First-principles data

PtMn₃ (R3̄m)
functional: DFT-HSE06
remark: doubtful: the cells may be in different spin or electronic states, so their differences needn't come from the stated change
net magnetization: 2.94 Bohr magnetons per atom

Pt₂ZrHfS₆Se₂ (Cm)
functional: HSE06+D3(BJ)
theoretical band gap: 0.61 eV

CdMg₄Te₅ (I4̄m2)
functional: DFT-r2SCAN
mass density: 4.138 g cm⁻³
mean NN distance: 2.801 Å
lattice parameter along the a axis: 4.590 Å
length of lattice vector c: 32.29 Å
average nearest-neighbor distance at the 4-coordinate Mg site: 2.798 Å

CsGeSbI₆ (P312)
functional: DFT-PBEsol
remark: without LO-TO splitting
highest optical phonon frequency at Γ: 167 1/cm

KSbTe₂ (P4mm)
functional: DFT-PBEsol
remark: without LO-TO splitting
highest optical phonon frequency at Γ: 205 1/cm

PtSnSe4 (C2/m)
functional: HSE06+D3(BJ)
V/N: 22.4 Å3/atom

ZnPd₃Mg₂ (P4/mmm)
functional: AM05
theoretical band gap: 0.00 eV

Nb2WMo4 (R3m)
functional: HSEsol
theoretical band gap: 0.00 eV

Hf2MoAg (P4/mmm)
functional: DFT-r2SCAN
V/N: 19.0 Å3/atom

Ag₅MgSr (I4̄m2), -0.75% uniaxial strain along [001]
functional: DFT-r2SCAN
lowest zone-center optical phonon frequency (negative if imaginary): 65.71 1/cm

SnPt₂Ba₂SbGe₄ (Amm2)
functional: DFT-HSE06
V/N: 23.4 Å3/atom

ZnHg₄S₅ (R3m)
functional: DFT-PBEsol
formation energy: -0.30 eV atom⁻¹

Al₅N₃O₃ (Pmm2)
functional: SOGGA
remark: without LO-TO splitting
highest optical phonon frequency at Γ: 1001 1/cm

ZrY₂N₃ (P3̄m1)
functional: PET-OMAD-S (machine-learned potential)
elastic modulus C44: 149.7 GPa
VRH Poisson's ratio: 0.221
polycrystalline longitudinal sound velocity: 7.696 km/s
polycrystalline transverse sound velocity: 4.604 km/s
Debye temperature derived from elastic moduli: 640.4 K

Rb2TeO2F4 (I4/m), -2.4% uniaxial strain along [001], other dimensions held
functional: DFT-PBEsol
elastic strain energy: 0.814 meV/atom
axial stress under uniaxial loading (tensile positive): -0.550 GPa

Ti₅Sc (P6̄2m), on the lattice of ScHf5
functional: M06-SX
theoretical band gap: 0.00 eV

Cr₃Si (Pm3̄n), -3% biaxial strain in the (111) plane
functional: DFT-PBEsol
lowest zone-center optical phonon frequency (negative if imaginary): 220.3 1/cm

MgSc₂Ba (Fm3̄m)
functional: SCAN
formation energy: 0.36 eV atom⁻¹

PtRb₂ (Fm3̄m)
functional: DFT-r2SCAN
mass density: 4.989 g cm⁻³
mean NN distance: 3.407 Å
lattice parameter along the a axis: 7.869 Å
average nearest-neighbor distance at the 4-coordinate Rb site: 3.407 Å

MoSeTe (R3m), -1.5% biaxial strain in the (0001) plane
functional: r2SCAN+rVV10
elastic strain energy: 6.331 meV/atom
mean in-plane normal stress in the tension-positive convention: -2.881 GPa

GaZn₂LaMg (I4̄m2)
functional: DFT (LDA)
V/N: 19.8 Å3/atom

Pb₃SiGe₈ (P1)
functional: DFT-PBEsol
mean density of states in a window of roughly ±0.4 eV centred on E_F: 0.122 states/eV per atom
G_VRH: 29.98 GPa
Hill-averaged Young's modulus: 75.71 GPa
Γ-point frequency of the computational cell's topmost phonon branch: 348.9 1/cm
mixing energy relative to PbGe₂ and SiGe₂ in the Imm2 structure: 18.13 meV/atom
VRH Poisson's ratio: 0.263

WNbGe (P6̄2m)
functional: DFT-PBEsol
V/N: 15.8 Å3/atom

HgK₂Br₄ (C2/m)
functional: SOGGA
remark: doubtful: it includes the strain energy of another functional's geometry
formation energy: -1.27 eV atom⁻¹
expt.: HgK2Br4 (phase not stated): formation enthalpy -963.6 kJ/mol